{"compound": "W/o-ZrO2/W stack in short circuit ((001)-oriented Pca2_1 film, (110)-oriented metal)", "system": "8 cation planes thick, bcc W strained to fit the film, abrupt single-domain model, polarization counted from cubic fluorite, with 1 O removed for each outermost cation at its top interface", "method": "r²SCAN+rVV10", "remark": "not checked against measurements", "polarisation-induced change in mean electron barrier Δφ_n (both interfaces, up state minus down state) [eV]": -0.67, "ΔE (P_up state minus P_down state) [J/m²]": 0.43, "top-electrode bias that makes the up and down polarization states degenerate, to first order [V]": -0.42}